Simulation summary

[PBE0-D3(BJ)] gas-phase reaction BiH2(NEt2) → BiH + HNEt2: modulus of the imaginary harmonic frequency of the transition structure = 1385 cm^-1, Bi-H distance of the breaking bond at the TS = 1.858 Å, Bi-N distance of the breaking bond at the TS = 2.297 Å, N-H distance of the forming bond at the TS = 1.564 Å
[r2SCAN+rVV10] alpha-cristobalite SiO₂ (101) surface carrying 4.9 × 10¹⁴ single silanols/cm², band of the scissor of CH2 bonded to two C (mixed with the antisymmetric deformation of CH3 bonded to O; antisymmetric deformation of CH3 bonded to C; 2 modes per cell) at the reacting site after the step O-H* + Si(nPr)(OMe)3 → O-Si(nPr)(OMe)2* + MeOH, slab model with a cell area of 1.6 nm² (remark: such values missed their lab check in r2SCAN+rVV10; the product may have lower forms): harmonic wave number of the lowest-energy mode in the band = 1486 cm^-1, max. harmonic freq. in the band = 1493 cm^-1
[LC-ωPBE-D3(BJ)/SMD//B3LYP-D4] aqueous reaction Si(NH₂)₃-OSiH₃ + H2O (Si-O bond cleavage, silicon oxynitride cluster model), 3 further explicit waters, in pure water, a second alternative to the lowest path found, associative path (remark: this method missed its lab check): free energy of activation ΔG_act (25 °C, max. rise from reactants or any prior minimum) = 88.5 kJ/mol
[hybrid DFT (HSE06)] diamond cubic Si in Fd-3m, Sb on Si's site next to interstitial N, net spin 1 μB at charge +1 and 0 μB at charge 0 (remark: such barriers missed their lab check, and real ones can be far lower): ΔEb for hole capture, q = 0 (classical, from potential energy curves along the configuration coordinate) = 0.00 eV, Marcus-theory energy barrier to hole capture, initial charge 0 = 0.00 eV